Computed values

1. Cd$_{3}$Pd$_{3}$Sb$_{2}$ [Pm]: DFT-PBEsol cell length a 5.422 Å, unit cell dimension b 4.474 Å, unit-cell parameter c 6.591 Å, crystal density 9.726 g/cc, mean NN distance 2.740 Å, β (conventional cell) 106.0 deg
2. HfSiC$_{2}$ [P3m1]: DFT-PBE cell length a 3.319 Å, unit-cell parameter c 11.12 Å, crystal density 7.219 g/cc, mean NN distance 1.992 Å